Computed values

Calculations on BaSr$_{2}$CaTe$_{4}$ in P2/m, #10 with r2SCAN+rVV10 yield a calculated band gap of 1.95 eV.

Calculations on CsLiNpSe$_{3}$ in Cmcm, #63 with r2SCAN+rVV10 yield an electron band mass of 4.10 m_0.

Calculations on Y$_{4}$Ir$_{2}$Zn in R$\bar{3}$m, #166 with DFT-r2SCAN yield a real part of the dielectric constant at a wavelength of 633 nm of 0.02 and an imaginary dielectric function ε$_{2}$(633 nm) of 12.

Calculations on Rb$_{4}$Ce$_{3}$HfSe$_{8}$ in R$\bar{3}$m, #166 with r2SCAN+rVV10 yield a free-carrier plasma frequency of 1.07 eV, a r.m.s. Fermi speed of 1.69 ×10⁵ m/s, a resistivity–mean free path product (ρλ) of 77.5 ×10⁻¹⁶ Ω m², a minimum plasma energy ħω_p of 0.91 eV, a maximum plasma frequency of 1.14 eV and a resistivity scaling figure of merit ρλ for the best axis of 67.5 ×10⁻¹⁶ Ω m².

Calculations on LaNi$_{2}$GaGe in P4/nmm, #129 with DFT-r2SCAN (remark: metallic, and in good metals electrons carry most of the heat) yield a B/G of 3.27, a speed of sound (longitudinal) of 4.61 km s⁻¹, a shear sound velocity of 2.15 km s⁻¹, an average sound velocity of 2.42 km s⁻¹, a Debye characteristic temperature of 279 K and a minimum lattice thermal conductivity κ$_{min}$ of 0.74 W/(m·K).

Calculations on Pd$_{5}$ZnAl$_{2}$ in I4/mmm, #139 with DFT-r2SCAN yield a real part of the dielectric constant at a wavelength of 633 nm of -9.2 and an imaginary dielectric function ε$_{2}$(633 nm) of 16.

Calculations on Na$_{4}$Ag in I4$_{1}$/a, #88 with DFT-r2SCAN yield a reflectivity (450 nm) of 76 %, a reflectivity (550 nm) of 85 %, a reflectivity (633 nm) of 88 % and a reflectivity (650 nm) of 88 %.

Calculations on Ti$_{4}$Ir$_{3}$Zn in Fmmm, #69 with DFT-r2SCAN yield a volume-normalized absorption cross section of a small nanosphere in water (400–700 nm) of 12 μm²/μm³ and a volume-normalized absorption cross section of a small nanosphere in water (700–1350 nm) of 4.2 μm²/μm³.

With DFT-r2SCAN, we obtain for Ni$_{3}$Zn$_{2}$Sn$_{2}$ in R3m, #160 a Sn 5p orbital occupancy per atom of 3.3 and an occupied Sn 5p band center relative to the Fermi level of -4.04 eV.

Calculations on Sr$_{2}$IrCuC in P4/mmm, #123 with DFT-r2SCAN yield a density of states at the Fermi level with spin-orbit coupling of 0.35 per eV per atom.

With DFT-r2SCAN, we obtain for Ba$_{2}$CaPt$_{4}$In$_{3}$ in P$\bar{4}$m2, #115 a V$_{zz}$ at the Ba nucleus of -4.60 ×10²¹ V/m², an electric field gradient asymmetry η at the barium nucleus of 0.36, a Ba NQCC (absolute value) of 26.3 MHz, a highest ν$_{NQR}$(Ba) of 13.4 MHz, a V$_{zz}$ at the Ca nucleus of 2.97 ×10²¹ V/m² and an electric field gradient asymmetry η at the calcium nucleus of 0.00.

With DFT-r2SCAN, we obtain for Li$_{3}$TcO$_{4}$ in Pmmn, #59 a Tc 4d orbital occupancy per atom of 4.6, a normalized first moment of the occupied Tc 4d projected density of states about the VBM of -4.76 eV, an O 2p orbital occupancy per atom of 5.0 and a normalized first moment of the occupied O 2p projected density of states about the VBM of -4.14 eV.